DFT results

DFT (r2SCAN) predicts that Al5LiPt3Sn (P3m1) has a net spin moment of 0.0 μB per atom.